RhSi in Pnma, #62, Be hopping between interstitial positions, short axis b, intermediate axis a, long axis c by RPBE on r2SCAN geometries (remark: not checked against measurements) → barrier to migration parallel to the (100) plane 1.57 eV, migration barrier in all three dimensions 1.73 eV, solution energy at the highest saddle point, relative to bulk Be 1.82 eV
reaction Al(EtCp)Cl2* → AlCl2* + (EtCp)* on Al-terminated Ni2Al3(10-11) by rev-vdW-DF2 (remark: this method missed its lab check) → E$_{TS}$ − E$_{IS}$, with the adsorbed reactant as initial state 0.46 eV, transition-state energy relative to the gas-phase reactant -2.06 eV
Al3Ti in I4/mmm, free-standing 0.43 nm diameter [001] nanowire, D022 structure, 8 atoms per repeat, as Al6Ti2 by RPBE on rescaled r2SCAN geometries (remark: not checked against measurements; partly reconstructed from the ideal cut) → energy per atom relative to the bulk crystal at 0 K 1.655 eV per atom, excess energy per unit nominal surface area at 0 K 1.78 J/m^2
single W adatom on the Mo(110) surface alloy with 25 at.% Pd in the outermost layer by RPBE (remark: not checked against measurements; the added element's arrangement is assumed) → ΔE$_{hop}$, easy direction 1.346 eV, E$_a$ (exchange mechanism, adatom with surface atom) 0.838 eV